First-principles data

- Ag2CdZn3Ga2S8 [P1]: r2SCAN density 4.50 g/cm³, energy above competing phases 8 meV/atom, cohesive energy 3.30 eV/atom
- α-quartz SiO2: r2SCAN density 2.63 g/cm³, energy above competing phases -390 meV/atom, cohesive energy 6.47 eV/atom [experiment: density 2.65 g/cm³ (β-quartz (low-temperature, trigonal), 298 K), cohesive energy 446 kcal/mol, or 6.45 eV per atom (quartz, 298 K)]
- BiAsO4 [P2_1/c]: r2SCAN density 7.14 g/cm³, energy above competing phases -135 meV/atom, cohesive energy 4.18 eV/atom [experiment: density 7.14 g/cm³ (monoclinic, 298 K)]
- TaIrSi [Pnma]: r2SCAN density 15.14 g/cm³, energy above competing phases -172 meV/atom, cohesive energy 7.46 eV/atom, states at Fermi level 0.17 per eV per atom